Relaxed structures from a DFT study of the ligand transfer F* + Al(CH3)3 → CH3* + AlF(CH3)2, which hands CH3 to a top Zr atom (originally bonded to 6 F; already with 1 CH3 in place of as many F) on β-ZrF4(100)

They can include metastable forms and reference structures, such as a clean host or a free molecule. Learned potentials proposed many of the starting structures, and made any amorphous part.

A slab (AlC4F127H12Zr32), relaxed in r2SCAN+rVV10 with the first 54 atoms held:
176
Lattice="12.5928 0 0 3.1541 12.1914 0 0 0 30" pbc="T T F"
F 8.293 0.229 6.013
F 3.203 1.425 6
F 3.574 6.325 6.014
F 11.076 7.521 6
F 10.513 4.226 6.604
F 6.764 6.041 6.618
F 5.794 10.322 6.604
F 14.638 12.137 6.617
F 1.495 4.386 6.896
F 9.369 10.482 6.896
F 5.878 0.895 7.079
F 13.751 6.991 7.079
F 4.005 3.724 7.285
F 11.879 9.819 7.285
Zr 4.113 1.719 7.613
Zr 2.83 5.574 7.57
Zr 11.987 7.815 7.613
Zr 10.704 11.67 7.57
F 10.845 2.102 8.087
F 6.126 8.197 8.088
F 8.74 5.354 8.188
F 4.021 11.45 8.188
F 11.486 5.972 8.32
F 6.767 12.068 8.32
F 4.787 5.819 8.4
F 12.66 11.915 8.4
Zr 11.532 0.152 8.48
Zr 10.416 4.125 8.471
Zr 6.812 6.248 8.48
Zr 5.697 10.221 8.471
F 7.436 0.999 9.049
F 2.662 2.151 9
F 2.717 7.094 9.049
F 10.536 8.247 9.001
F 0.376 1.393 9.327
F 5.309 2.244 9.284
F 8.855 3.015 9.265
F 12.305 3.808 9.312
F 6.688 4.335 9.289
F 8.249 7.488 9.327
F 13.182 8.34 9.285
F 4.135 9.111 9.265
F 7.586 9.904 9.312
F 14.561 10.431 9.289
F 2.225 4.56 9.396
F 10.1 10.656 9.396
F 10.72 0.757 10.428
Zr 7.088 2.545 10.386
Zr 1.327 2.974 10.4
F 10.132 5.055 10.414
F 6.001 6.853 10.428
Zr 2.369 8.641 10.386
Zr 9.201 9.069 10.4
F 5.413 11.15 10.414
F 1.835 1.198 11.447
F 14.094 7.047 11.442
F 9.706 7.284 11.444
F 6.194 0.965 11.453
F 8.638 1.642 11.496
F 3.112 3.346 11.47
F 8.028 4.052 11.466
F 3.925 7.741 11.483
F 10.955 9.431 11.506
F 3.312 10.153 11.456
F 8.662 10.747 11.527
F 12.278 2.461 11.564
F 5.624 3.469 11.56
F 13.403 4.633 11.558
F 7.565 8.554 11.564
F 13.499 9.581 11.556
Zr 9.384 5.391 12.341
Zr 4.662 11.487 12.343
F 12.208 0.098 12.361
Zr 10.61 1.463 12.368
F 10.287 3.485 12.391
F 7.5 6.194 12.365
Zr 5.887 7.563 12.369
F 5.579 9.588 12.384
F 5.104 5.682 12.759
F 11.389 5.682 12.766
F 6.67 11.785 12.785
F 12.959 11.786 12.752
F 2.704 5.209 13.117
F 12.474 7.883 13.111
F 10.555 11.256 13.12
F 4.61 1.791 13.226
Zr 4.291 3.818 13.159
Zr 13.401 5.999 13.165
Zr 12.177 9.913 13.179
Zr 8.68 12.069 13.159
F 1.496 0.65 13.957
F 6.931 1.248 13.951
F 9.31 1.79 13.997
F 2.599 2.875 13.955
F 8.629 4.335 14.039
F 9.394 6.757 13.96
F 2.158 7.363 14.008
F 4.561 7.891 13.96
F 8.384 10.095 14
F 3.893 10.426 14.002
F 11.817 1.87 14.084
F 6.24 3.659 14.058
F 13.067 4.111 14.083
F 7.08 7.953 14.08
F 10.585 8.92 14.109
F 14.072 9.742 14.09
F 4.945 0.113 15.115
Zr 0.987 2.319 15.137
Zr 7.797 2.712 15.096
F 4.163 4.57 15.101
F 12.688 6.354 15.108
Zr 8.854 8.394 15.141
Zr 3.11 8.841 15.142
F 12.017 10.753 15.099
F 2.75 1.511 16.084
F 9.612 3.186 16.113
F 4.895 9.248 16.103
F 6.034 2.198 16.162
F 8.057 6.738 16.177
F 3.522 7.029 16.177
F 0.406 0.759 16.326
F 8.246 0.98 16.258
F 1.907 3.868 16.282
F 10.452 7.527 16.29
F 13.971 8.345 16.286
F 9.74 10.005 16.255
F 2.717 10.418 16.441
F 12.165 3.091 16.456
F 7.454 9.131 16.473
F 7.412 4.17 16.557
Zr 3.368 5.138 17.041
Zr 4.502 1.106 17.054
F 5.436 5.708 17.136
Zr 12.388 7.241 17.052
Zr 11.212 11.23 17.051
F 6.713 11.459 17.139
F 11.526 5.353 17.237
F 13.255 11.603 17.219
F 11.93 9.274 17.339
F 4.136 3.219 17.394
F 14.103 6.051 17.395
F 9.371 12.176 17.463
Zr 10.627 3.565 17.857
Zr 7.316 5.74 17.897
Zr 5.995 9.58 17.945
Zr 15.168 11.83 17.991
F 11.075 1.513 18.065
F 9.287 5.295 18.161
F 4.469 11.022 18.2
F 7.055 7.646 18.458
F 4.594 8.44 18.58
H 0.729 1.511 18.798
F 9.093 2.9 18.777
F 4.214 1.122 18.913
F 3.542 5.321 18.896
F 12.272 7.227 18.933
F 11.295 11.28 18.931
H 14.186 9.572 19.152
F 11.878 3.723 19.43
F 6.835 4.925 19.516
F 6.859 10.137 19.529
C 14.484 10.525 19.611
C 0.541 1.133 19.809
H 12.152 0.687 20.012
H 13.592 10.922 20.109
H 1.352 0.503 20.163
H 15.244 10.303 20.364
H 2.698 3.602 20.691
H 1.642 4.996 20.843
Al 12.815 2.856 20.872
C 1.791 3.966 21.179
H 10.504 2.09 21.725
C 11.363 2.617 22.154
H 2.009 4.02 22.25
H 10.987 3.568 22.543
H 11.682 2.034 23.024

A slab (C2F126H6Zr32), relaxed in r2SCAN+rVV10 with the first 54 atoms held:
166
Lattice="12.5928 0 0 3.1541 12.1914 0 0 0 30" pbc="T T F"
F 8.293 0.229 6.014
F 3.203 1.425 6
F 3.574 6.325 6.014
F 11.076 7.521 6
F 10.513 4.226 6.604
F 6.764 6.041 6.618
F 5.794 10.322 6.604
F 14.638 12.137 6.618
F 1.495 4.386 6.896
F 9.369 10.482 6.896
F 5.878 0.895 7.079
F 13.751 6.991 7.079
F 4.005 3.724 7.285
F 11.879 9.819 7.285
Zr 4.113 1.719 7.613
Zr 2.83 5.574 7.57
Zr 11.987 7.815 7.613
Zr 10.704 11.67 7.57
F 10.845 2.102 8.087
F 6.126 8.197 8.088
F 8.74 5.354 8.188
F 4.021 11.45 8.188
F 11.486 5.972 8.32
F 6.767 12.068 8.32
F 4.787 5.819 8.4
F 12.66 11.915 8.4
Zr 11.532 0.152 8.48
Zr 10.416 4.125 8.471
Zr 6.812 6.248 8.48
Zr 5.697 10.221 8.471
F 7.436 0.999 9.049
F 2.662 2.151 9
F 2.717 7.094 9.049
F 10.536 8.247 9.001
F 0.376 1.393 9.327
F 5.309 2.244 9.284
F 8.855 3.015 9.265
F 12.305 3.808 9.312
F 6.688 4.335 9.289
F 8.249 7.488 9.327
F 13.182 8.34 9.285
F 4.135 9.111 9.265
F 7.586 9.904 9.312
F 14.561 10.431 9.289
F 2.225 4.56 9.396
F 10.1 10.656 9.396
F 10.72 0.757 10.428
Zr 7.088 2.545 10.386
Zr 1.327 2.974 10.4
F 10.132 5.055 10.414
F 6.001 6.853 10.428
Zr 2.369 8.641 10.386
Zr 9.201 9.069 10.4
F 5.413 11.15 10.414
F 6.202 0.953 11.439
F 1.83 1.196 11.438
F 8.636 1.644 11.503
F 12.273 2.461 11.545
F 3.098 3.343 11.488
F 5.616 3.476 11.542
F 8.025 4.051 11.478
F 14.084 7.055 11.45
F 9.713 7.283 11.453
F 3.923 7.74 11.483
F 10.963 9.442 11.489
F 13.493 9.58 11.548
F 3.307 10.153 11.458
F 8.667 10.737 11.537
F 13.405 4.639 11.559
F 7.576 8.546 11.58
Zr 9.389 5.391 12.349
Zr 4.66 11.485 12.332
F 12.205 0.099 12.374
Zr 10.607 1.467 12.364
F 10.285 3.488 12.376
F 7.501 6.189 12.379
Zr 5.889 7.562 12.375
F 5.583 9.582 12.366
F 5.102 5.685 12.749
F 11.394 5.681 12.789
F 6.667 11.781 12.758
F 12.948 11.795 12.763
F 2.709 5.201 13.128
F 10.551 11.259 13.147
F 4.613 1.787 13.171
Zr 4.299 3.819 13.158
Zr 13.414 6.004 13.176
F 12.474 7.887 13.153
Zr 12.178 9.911 13.173
Zr 8.67 12.068 13.155
F 1.52 0.672 13.931
F 6.914 1.253 13.93
F 9.321 1.811 14.018
F 11.816 1.933 14.032
F 2.667 2.857 14.025
F 6.24 3.653 14.025
F 9.384 6.735 13.983
F 2.166 7.372 14.008
F 4.571 7.9 13.962
F 10.515 8.924 14.017
F 14.111 9.76 14.048
F 8.343 10.117 14.034
F 3.941 10.445 14.01
F 13.105 4.094 14.067
F 8.664 4.315 14.07
F 7.087 7.926 14.116
F 4.863 0.15 15.094
Zr 0.989 2.298 15.116
Zr 7.776 2.701 15.089
F 4.188 4.606 15.102
F 12.727 6.326 15.131
Zr 8.862 8.402 15.142
F 12.037 10.645 15.111
Zr 3.12 8.876 15.151
F 12.742 0.776 16.14
F 4.915 9.224 16.119
F 8.196 0.927 16.185
F 2.625 1.45 16.188
F 6.023 2.181 16.164
F 3.474 7.035 16.183
F 10.537 7.589 16.216
F 9.77 9.985 16.242
F 9.447 3.1 16.335
F 1.888 3.876 16.265
F 8.201 6.715 16.287
F 13.951 8.384 16.267
F 12.151 3.159 16.434
F 7.289 4.245 16.436
F 2.748 10.42 16.44
F 7.466 9.096 16.516
Zr 3.339 5.135 17.029
Zr 4.474 1.084 17.056
Zr 12.409 7.287 17.051
Zr 11.246 11.231 17.065
F 11.413 5.421 17.188
F 5.394 5.777 17.164
F 6.671 11.446 17.213
F 13.247 11.686 17.194
F 4.111 3.204 17.335
F 14.072 6.049 17.408
F 11.953 9.296 17.443
F 9.35 12.14 17.4
Zr 10.784 3.604 17.855
Zr 7.261 5.699 17.887
Zr 5.992 9.518 17.987
Zr 15.228 11.914 18.044
F 10.797 1.631 18.215
F 9.115 4.805 18.304
F 4.403 10.816 18.317
H 0.891 2.252 18.483
F 7.156 7.574 18.528
F 4.693 8.234 18.564
F 4.373 1.15 18.927
F 3.475 5.235 18.894
F 12.227 7.19 18.921
F 11.271 11.388 18.94
C 0.772 1.293 19.002
H 1.775 0.926 19.233
F 6.704 4.779 19.43
F 11.435 3.931 19.585
H 14.202 9.875 19.63
F 6.879 10.055 19.562
C 14.423 10.932 19.832
H 12.876 1.519 19.96
H 13.497 11.388 20.196
H 15.167 10.959 20.637
